{"compound": "Al(OMe)3 adsorbed on hydroxylated α-Al2O3(0001), with 15.3 bridging OH per nm²", "system": "coverage 0.73 per nm², intact", "method": "r2SCAN+rVV10", "remark": "not checked against measurements; counts from the monomer, though the vapour can be largely dimers", "adsorption energy (negative if bound) [eV]": -2.70}
{"compound": "Si(OEt)4 adsorbed on TiN(111), with a full layer of NH in the places of the next N", "system": "coverage 0.68 per nm², intact", "method": "vdW-DF2", "remark": "not checked against measurements; an idealized termination", "adsorption energy (negative if bound) [eV]": -0.78}
{"compound": "SiCl₃CH₃ on Si-terminated Mo₃Si(110)", "method": "optB88-vdW//rev-vdW-DF2", "remark": "the same calculation in rev-vdW-DF2 missed its lab check", "adsorption energy (negative if bound) [eV]": -0.58, "formation energy (against CH4(g), SiH4(g), HCl(g) and H2(g)) [eV]": -3.04}
{"compound": "SiH₄ on dehydrated amorphous SiO₂ with strained, exposed Si and 1.4 free OH/nm²", "system": "coverage 0.69 per nm², intact", "method": "r2SCAN+rVV10", "remark": "this method missed its lab check; one small patch, and a learned potential made the glass; the surface is metastable, as it has a lower form; at best metastable, as a reacted form is lower in r2SCAN+rVV10", "adsorption energy (negative if bound) [eV]": -0.28}
{"compound": "CF₂ on amorphous HfO₂ (6.7 F per nm²)", "system": "coverage 0.84 per nm², intact", "method": "RPBE-D3//r2SCAN+rVV10", "remark": "not checked against measurements; one small patch, and a learned potential made the glass; the surface is metastable, as it has a lower form; at best metastable, as a reacted form is lower in r2SCAN+rVV10; a bond of the surface opens", "adsorption energy (negative if bound) [eV]": -0.98}
{"compound": "C2H5SH adsorbed on bare Ru(0001)", "system": "coverage 0.99 per nm², intact", "method": "vdW-DF2", "remark": "the same calculation in r2SCAN+rVV10 missed its lab check; at best metastable, as a reacted form is lower in r2SCAN+rVV10", "adsorption energy (negative if bound) [eV]": -0.93}
{"compound": "MoOCl₄ adsorbed on the Mo(321) surface precovered with 10.8 × 10^14 O atoms/cm²", "system": "1.11 nm² cell", "method": "optB88-vdW//rev-vdW-DF2", "remark": "the same calculation in rev-vdW-DF2 missed its lab check on clean surfaces; the layer rearranges into a higher form than its reference, and a lower one may exist; it may split as it lands", "adsorption energy (negative if bound) [eV]": -3.35, "change in adsorption energy from the clean surface (positive if weaker) [eV]": 3.44}
{"compound": "AlMe2Cl adsorbed on β-Si3N4(0001) with 6.0 Si-H and 6.0 NH per nm²", "system": "coverage 0.67 per nm², intact", "method": "ωB97M-V//r2SCAN+rVV10", "remark": "not checked against measurements; counts from the monomer, though the vapour can be largely dimers", "adsorption energy (negative if bound) [eV]": -1.21}
{"compound": "SiH₃Cl on Si-terminated NiSi₂(111)", "method": "rev-vdW-DF2", "remark": "this method missed its lab check", "adsorption energy (negative if bound) [eV]": -0.29, "formation energy (against SiH4(g), HCl(g) and H2(g)) [eV]": -1.05}
{"compound": "SiPh(OMe)3 adsorbed on Si(100)-(2×1), with one OH and one H on each dimer, and every OH on the same side of the row", "system": "coverage 0.42 per nm², intact", "method": "RPBE-D3//r2SCAN+rVV10", "remark": "not checked against measurements", "adsorption energy (negative if bound) [eV]": -0.83}
{"compound": "Ni(EtCp)2 adsorbed on Al/Ni-terminated NiAl(110)", "method": "r2SCAN+rVV10//rev-vdW-DF2", "remark": "the same calculation in rev-vdW-DF2 missed its lab check", "adsorption energy (negative if bound) [eV]": -1.03, "formation energy (against Ni(s), CH4(g) and H2(g)) [eV]": 15.60}
{"compound": "InMe3 adsorbed on hydroxylated wurtzite ZnO(0001), with 5.6 bridging OH per nm²", "system": "coverage 0.92 per nm², intact", "method": "HSE06-D3//r2SCAN+rVV10", "remark": "not checked against measurements; the slab has an unscreened polarization field; at best metastable, as a reacted form is lower in r2SCAN+rVV10; a bond of the surface opens", "adsorption energy (negative if bound) [eV]": -1.56}
{"compound": "SiMe4 adsorbed on bare RuAl(110)", "system": "coverage 1.00 per nm², intact", "method": "vdW-DF2", "remark": "the same calculation in r2SCAN+rVV10 missed its lab check", "adsorption energy (negative if bound) [eV]": -0.44}
{"compound": "F* on clean AlN(101̄0)", "system": "coverage 1.08 per nm²", "method": "r2SCAN+rVV10", "remark": "not checked against measurements", "adsorption energy (negative if bound) [eV]": -4.81, "adsorption energy (against half a free F2 molecule) [eV]": -3.95}
{"compound": "hexafluorobutadiene adsorbed on a free monolayer of WSe2", "system": "coverage 0.66 per nm², intact", "method": "r2SCAN+rVV10", "remark": "not checked against measurements", "adsorption energy (negative if bound) [eV]": -0.41}
{"compound": "atomic H adsorbed on graphite(0001)", "system": "coverage 0.77 per nm²", "method": "rev-vdW-DF2//r2SCAN+rVV10", "remark": "not checked against measurements", "adsorption energy (negative if bound) [eV]": -0.95, "adsorption energy (against half a free H2 molecule) [eV]": 1.48}
{"compound": "Mo(NMe2)4 adsorbed on bare RuO2(110)", "system": "coverage 0.85 per nm², intact", "method": "r2SCAN+rVV10", "remark": "this method missed its lab check; the slab's magnetism is unchecked; the slab's magnetism is probably much exaggerated; at best metastable, as a reacted form is lower in r2SCAN+rVV10", "adsorption energy (negative if bound) [eV]": -4.43}
{"compound": "Si-terminated IrSi(011) slab (axes b < a < c) carrying adsorbed HF", "method": "RPBE//rev-vdW-DF2", "remark": "the same calculation in rev-vdW-DF2 missed its lab check", "adsorption energy (negative if bound) [eV]": -0.13}
{"compound": "CO2 adsorbed on 4H-SiC(0001), with one OH on each top Si atom", "system": "coverage 1.02 per nm², intact", "method": "rev-vdW-DF2//r2SCAN+rVV10", "remark": "not checked against measurements; an idealized termination", "adsorption energy (negative if bound) [eV]": -0.18}
{"compound": "GaCl₃/H/Si₀.₅Ge₀.₅(100)-(2×1) with 1 ML H, i.e. one H per surface dimer atom", "system": "coverage 0.82 per nm², intact", "method": "HSE06-D3//r2SCAN+rVV10", "remark": "not checked against measurements; one random arrangement of the alloy; counts from the monomer, though the vapour can be largely dimers; at best metastable, as a reacted form is lower in r2SCAN+rVV10", "adsorption energy (negative if bound) [eV]": -0.91}
{"compound": "RhCl(PF₃)₂ adsorbed on the Rh(111) surface precovered with 6.4 × 10^14 Cl atoms/cm²", "system": "1.57 nm² cell", "method": "optB88-vdW//rev-vdW-DF2", "remark": "the same calculation in rev-vdW-DF2 missed its lab check on clean surfaces", "adsorption energy (negative if bound) [eV]": -2.14}
{"compound": "C₂H₂ on a free-standing MoS₂ monolayer", "system": "coverage 0.72 per nm², intact", "method": "HSE06-D3//r2SCAN+rVV10", "remark": "not checked against measurements", "adsorption energy (negative if bound) [eV]": -0.23}
{"compound": "HfBr4 adsorbed on amorphous Si2N2O with 1.7 NH2, 3.4 OH and 3.4 NH per nm²", "system": "coverage 0.85 per nm², intact", "method": "rev-vdW-DF2//r2SCAN+rVV10", "remark": "not checked against measurements; one small patch, and a learned potential made the glass; the surface is metastable, as it has a lower form", "adsorption energy (negative if bound) [eV]": -1.40}
{"compound": "CH₃OH adsorbed on the Si-terminated (112) surface of tetragonal MoSi₂", "method": "RPBE//rev-vdW-DF2", "remark": "the same calculation in rev-vdW-DF2 missed its lab check", "adsorption energy (negative if bound) [eV]": -0.20, "formation energy (against CH4(g), H2O(g) and H2(g)) [eV]": 1.09}